First-principles data

Formula, Symmetry, Theory, Mean electron mass [m_e]
Cu2InAlO4, R-3m, PBEsol, 0.53